Calculated properties

formula  symmetry  case  theory  remark  result
germanium (Ge)  -  interstitial Ti atom (Ti_i), in its lowest form at each charge  hybrid DFT (HSE06)  -  change in formation energy at a hydrostatic volume change of -1.5% (charge +2, Fermi level at the valence band top) 112 meV; change in formation energy at a hydrostatic volume change of +1.5% (charge +2, Fermi level at the valence band top) -106 meV; change in formation energy at -2% biaxial strain in the (001) plane in the most favourable orientation (charge +2, Fermi level at the valence band top) 396 meV; change in formation energy at +2% biaxial strain in the (001) plane in the most favourable orientation (charge +2, Fermi level at the valence band top) 171 meV; change in formation energy at -1% strain under uniaxial stress along [110] in the most favourable orientation (charge +2, Fermi level at the valence band top) 181 meV; change in formation energy at +1% strain under uniaxial stress along [110] in the most favourable orientation (charge +2, Fermi level at the valence band top) 38 meV
ordered Hf0.5Zr0.5O2  Pc, #7  Mg substitutional on Hf (Mg_Hf), an ordered alloy, in its lowest form at each charge  hybrid DFT (HSE06)  not checked against measurements  change in formation energy at a hydrostatic volume change of -1.5% (charge -2, Fermi level at the valence band top) 46 meV; change in formation energy at a hydrostatic volume change of +1.5% (charge -2, Fermi level at the valence band top) -50 meV; change in formation energy at -2% biaxial strain in the (001) plane (charge -2, Fermi level at the valence band top) -12 meV; change in formation energy at +2% biaxial strain in the (001) plane (charge -2, Fermi level at the valence band top) -54 meV; change in formation energy at -1% strain under uniaxial stress along [100] (charge -2, Fermi level at the valence band top) -40 meV; change in formation energy at +1% strain under uniaxial stress along [100] (charge -2, Fermi level at the valence band top) 30 meV
cubic boron nitride  -  B vacancy defect adjacent to a C substitutional on B (Vac_B–C_B), in its lowest form at each charge  hybrid DFT (HSE06)  not checked against measurements  change in formation energy at a hydrostatic volume change of -1.5% (charge 0) -16 meV; change in formation energy at a hydrostatic volume change of +1.5% (charge 0) 5 meV; change in formation energy at -2% biaxial strain in the (001) plane in the most favourable orientation (charge 0) -133 meV; change in formation energy at +2% biaxial strain in the (001) plane in the most favourable orientation (charge 0) -97 meV; change in formation energy at -1% strain under uniaxial stress along [110] in the most favourable orientation (charge 0) -51 meV; change in formation energy at +1% strain under uniaxial stress along [110] in the most favourable orientation (charge 0) -57 meV
gallium(III) phosphide (GaP)  -  Si substitutional on Ga adjacent to an O substitutional on P (Si_Ga–O_P), in its lowest form at each charge  hybrid DFT (HSE06)  the pair may not be bound; not checked against measurements  change in formation energy at a hydrostatic volume change of -1.5% (charge +2, Fermi level at the valence band top) -24 meV; change in formation energy at a hydrostatic volume change of +1.5% (charge +2, Fermi level at the valence band top) 15 meV; change in formation energy at -2% biaxial strain in the (001) plane in the most favourable orientation (charge +2, Fermi level at the valence band top) -20 meV; change in formation energy at +2% biaxial strain in the (001) plane in the most favourable orientation (charge +2, Fermi level at the valence band top) 208 meV; change in formation energy at -1% strain under uniaxial stress along [110] in the most favourable orientation (charge +2, Fermi level at the valence band top) 34 meV; change in formation energy at +1% strain under uniaxial stress along [110] in the most favourable orientation (charge +2, Fermi level at the valence band top) 42 meV
monoclinic hafnium dioxide  -  Ag substitutional on Hf (Ag_Hf), in its lowest form at each charge  hybrid DFT (HSE06)  the supercell may bias an open shell's anisotropy; not checked against measurements  change in formation energy at a hydrostatic volume change of -1.5% (charge -2, Fermi level at the valence band top) 146 meV; change in formation energy at a hydrostatic volume change of +1.5% (charge -2, Fermi level at the valence band top) -137 meV; change in formation energy at -2% biaxial strain in the (001) plane (charge -2, Fermi level at the valence band top) 525 meV; change in formation energy at +2% biaxial strain in the (001) plane (charge -2, Fermi level at the valence band top) -444 meV; change in formation energy at -1% strain under uniaxial stress along [100] (charge -2, Fermi level at the valence band top) 93 meV; change in formation energy at +1% strain under uniaxial stress along [100] (charge -2, Fermi level at the valence band top) -102 meV
MnP-type nickel monosilicide  Pnma, #62  Co substitutional on Ni (Co_Ni)  DFT (PBEsol)  not checked against measurements  change in formation energy at a hydrostatic volume change of -1.5% -12 meV; change in formation energy at a hydrostatic volume change of +1.5% 12 meV; change in formation energy at -2% biaxial strain in the (001) plane -74 meV; change in formation energy at +2% biaxial strain in the (001) plane 57 meV; change in formation energy at -1% strain under uniaxial stress along [100] -1 meV; change in formation energy at +1% strain under uniaxial stress along [100] 2 meV
indium gallium zinc oxide (InGaZnO4)  P2/m, #10  Sn substitutional on Ga adjacent to a N substitutional on O (Sn_Ga–N_O), with its cations ordered, in its lowest form at each charge  hybrid DFT (HSE06)  not checked against measurements  change in formation energy at a hydrostatic volume change of -1.5% (charge 0) 154 meV; change in formation energy at a hydrostatic volume change of +1.5% (charge 0) -149 meV; change in formation energy at -2% biaxial strain in the (001) plane (charge 0) 102 meV; change in formation energy at +2% biaxial strain in the (001) plane (charge 0) -34 meV; change in formation energy at -1% strain under uniaxial stress along [100] (charge 0) 5 meV; change in formation energy at +1% strain under uniaxial stress along [100] (charge 0) -3 meV
MgO  Fm-3m  Na on Mg's site next to interstitial H, in its lowest form at each charge  hybrid DFT (HSE06)  not checked against measurements  change in formation energy at a hydrostatic volume change of -1.5% (charge 0) 128 meV; change in formation energy at a hydrostatic volume change of +1.5% (charge 0) -128 meV; change in formation energy at -2% biaxial strain in the (001) plane in the most favourable orientation (charge 0) 220 meV; change in formation energy at +2% biaxial strain in the (001) plane in the most favourable orientation (charge 0) -252 meV; change in formation energy at -1% strain under uniaxial stress along [110] in the most favourable orientation (charge 0) 32 meV; change in formation energy at +1% strain under uniaxial stress along [110] in the most favourable orientation (charge 0) -79 meV
B2 ruthenium monoaluminide  Pm-3m, #221  Sc substitutional on Al (Sc_Al)  DFT (PBEsol)  not checked against measurements  change in formation energy at a hydrostatic volume change of -1.5% 117 meV; change in formation energy at a hydrostatic volume change of +1.5% -114 meV; change in formation energy at -2% biaxial strain in the (001) plane 171 meV; change in formation energy at +2% biaxial strain in the (001) plane -150 meV; change in formation energy at -1% strain under uniaxial stress along [100] 28 meV; change in formation energy at +1% strain under uniaxial stress along [100] -26 meV
β-gallium(III) oxide  C2/m  substitutional Tc on the Ga site, minimum-energy configuration at every charge state  hybrid DFT (HSE06)  the supercell may bias an open shell's anisotropy; not checked against measurements  change in formation energy at a hydrostatic volume change of -1.5% (charge 0) 79 meV; change in formation energy at a hydrostatic volume change of +1.5% (charge 0) -76 meV; change in formation energy at -2% biaxial strain in the (001) plane (charge 0) 175 meV; change in formation energy at +2% biaxial strain in the (001) plane (charge 0) -188 meV; change in formation energy at -1% strain under uniaxial stress along [100] (charge 0) 9 meV; change in formation energy at +1% strain under uniaxial stress along [100] (charge 0) -8 meV
3C-carborundum  -  O substitutional on C adjacent to C on the Si site (O_C–C_Si), in its lowest form at each charge  hybrid DFT (HSE06)  not checked against measurements  change in formation energy at a hydrostatic volume change of -1.5% (charge +1, Fermi level at the valence band top) -183 meV; change in formation energy at a hydrostatic volume change of +1.5% (charge +1, Fermi level at the valence band top) 174 meV; change in formation energy at -2% biaxial strain in the (001) plane in the most favourable orientation (charge +1, Fermi level at the valence band top) -264 meV; change in formation energy at +2% biaxial strain in the (001) plane in the most favourable orientation (charge +1, Fermi level at the valence band top) 435 meV; change in formation energy at -1% strain under uniaxial stress along [110] in the most favourable orientation (charge +1, Fermi level at the valence band top) -106 meV; change in formation energy at +1% strain under uniaxial stress along [110] in the most favourable orientation (charge +1, Fermi level at the valence band top) 30 meV
cubic BAs  F-43m  vacancy of As next to interstitial H, in its lowest form at each charge  hybrid DFT (HSE06)  not checked against measurements  change in formation energy at a hydrostatic volume change of -1.5% (charge +1, Fermi level at the valence band top) 44 meV; change in formation energy at a hydrostatic volume change of +1.5% (charge +1, Fermi level at the valence band top) -53 meV; change in formation energy at -2% biaxial strain in the (001) plane in the most favourable orientation (charge +1, Fermi level at the valence band top) 114 meV; change in formation energy at +2% biaxial strain in the (001) plane in the most favourable orientation (charge +1, Fermi level at the valence band top) 23 meV; change in formation energy at -1% strain under uniaxial stress along [110] in the most favourable orientation (charge +1, Fermi level at the valence band top) 71 meV; change in formation energy at +1% strain under uniaxial stress along [110] in the most favourable orientation (charge +1, Fermi level at the valence band top) 4 meV
beta-trisilicon tetranitride  P63/m, #176  O substitutional on N adjacent to a B substitutional on Si (O_N–B_Si), in its lowest form at each charge  hybrid DFT (HSE06)  not checked against measurements  change in formation energy at a hydrostatic volume change of -1.5% (charge 0) -110 meV; change in formation energy at a hydrostatic volume change of +1.5% (charge 0) 98 meV; change in formation energy at -2% biaxial strain in the (001) plane (charge 0) -90 meV; change in formation energy at +2% biaxial strain in the (001) plane (charge 0) -30 meV; change in formation energy at -1% strain under uniaxial stress along [100] in the most favourable orientation (charge 0) -76 meV; change in formation energy at +1% strain under uniaxial stress along [100] in the most favourable orientation (charge 0) -50 meV
B20 cobalt monosilicide  P213, #198  Pt substitutional on Co (Pt_Co)  DFT (PBEsol)  a doubtful electronic state; not checked against measurements  change in formation energy at a hydrostatic volume change of -1.5% 164 meV; change in formation energy at a hydrostatic volume change of +1.5% -155 meV; change in formation energy at -2% biaxial strain in the (001) plane 278 meV; change in formation energy at +2% biaxial strain in the (001) plane -240 meV; change in formation energy at -1% strain under uniaxial stress along [100] 48 meV; change in formation energy at +1% strain under uniaxial stress along [100] -45 meV
gallium(III) nitride (GaN)  -  N vacancy defect adjacent to a Ga vacancy defect (Vac_N–Vac_Ga), in its lowest form at each charge  hybrid DFT (HSE06)  not checked against measurements  change in formation energy at a hydrostatic volume change of -1.5% (charge -1, Fermi level at the valence band top) -44 meV; change in formation energy at a hydrostatic volume change of +1.5% (charge -1, Fermi level at the valence band top) 15 meV; change in formation energy at -2% biaxial strain in the (001) plane (charge -1, Fermi level at the valence band top) -213 meV; change in formation energy at +2% biaxial strain in the (001) plane (charge -1, Fermi level at the valence band top) -142 meV; change in formation energy at -1% strain under uniaxial stress along [100] in the most favourable orientation (charge -1, Fermi level at the valence band top) -110 meV; change in formation energy at +1% strain under uniaxial stress along [100] in the most favourable orientation (charge -1, Fermi level at the valence band top) -50 meV
aluminium nitride (AlN)  -  Mg substitutional on Al adjacent to a B substitutional on Al (Mg_Al–B_Al), in its lowest form at each charge  hybrid DFT (HSE06)  not checked against measurements  change in formation energy at a hydrostatic volume change of -1.5% (charge 0) 6 meV; change in formation energy at a hydrostatic volume change of +1.5% (charge 0) -13 meV; change in formation energy at -2% biaxial strain in the (001) plane (charge 0) 48 meV; change in formation energy at +2% biaxial strain in the (001) plane (charge 0) -135 meV; change in formation energy at -1% strain under uniaxial stress along [100] in the most favourable orientation (charge 0) -48 meV; change in formation energy at +1% strain under uniaxial stress along [100] in the most favourable orientation (charge 0) -54 meV